Formula, Symmetry, Functional, Remark, Result
rhombohedral La2Ni17, R-3m, DFT (r2SCAN), -, maximum on-site magnetic moment 0.66 μB; μ_0M 0.42 T; unsigned degree of spin polarisation at E_F 69 %; FM stabilisation energy against the most favourable competing order 36 meV per magnetic atom
tetragonal Gd2Ir5SnB2, P4/mbm, DFT (r2SCAN), -, maximum on-site magnetic moment 6.99 μB; μ_0M 1.08 T; unsigned degree of spin polarisation at E_F 0.0 %; FM stabilisation energy against the most favourable competing order 5 meV per magnetic atom
YHf2TaN4, P63/mmc, DFT (r2SCAN), -, calculated density 11.90 g/cm3; decomposition energy (negative if stable) 103 meV/atom; cohesive energy (E_coh) 7.20 eV/atom; DOS(E_F) 0.18 per eV per atom
Na11Ni5O16, Cm, r2SCAN+U, -, calculated energy gap 0.42 eV
Cs2VP2, Ibam, DFT (r2SCAN), the magnetic order is undecided, maximum on-site magnetic moment 1.10 μB; μ_0M 0.07 T; unsigned degree of spin polarisation at E_F 100 %; FM stabilisation energy against the most favourable competing order 0.0 meV per magnetic atom
MnBO3, C2/c, "PET-OMat, quasi-harmonic to first order (on a structure that the potential relaxed and DFT didn't)", -, "α_L (directional avg., 300 K, ML potential) 8.2 10⁻⁶/K; linear thermal expansivity α averaged over 300–1000 K with a machine-learned force field 9.7 10⁻⁶/K; Grüneisen parameter γ at 300 K (MLIP) 1.07"
cubic Li2NdPb6, F-43m, DFT (r2SCAN), 4f levels left out, calculated energy gap 0.00 eV
tetragonal AgBiOBr2, P4/nmm, r2SCAN+rVV10, -, calculated density 7.42 g/cm3; cohesive energy (E_coh) 3.24 eV/atom
trigonal MnV5O6, P-3m1, r2SCAN+U, -, maximum on-site magnetic moment 4.23 μB; μ_0M 0.19 T; FM stabilisation energy against the most favourable competing order -263 meV per magnetic atom
monoclinic RaLu2Se2Br4, P2_1/m, hybrid DFT (HSE06), -, calculated E_g (direct) 2.78 eV
Sr2LuSbO6, C2/m, DFT (r2SCAN), -, enthalpy of formation -2.95 eV/atom
Na3InV2O8, C2/m, DFT (r2SCAN), -, volume per atom 13.2 Å3/atom
Cs4BSe2I3, P2/m, DFT (r2SCAN), -, volume per atom 45.3 Å3/atom
CsVI3, P63/mmc, HSE06+D3, -, enthalpy of formation -1.36 eV/atom
orthorhombic NiFe2F6, Cmmm, r2SCAN+U, -, total magnetic moment per atom 0.22 μB/atom
orthorhombic Na3NiO2N, Cmc2_1, DFT (r2SCAN), -, volume per atom 12.9 Å3/atom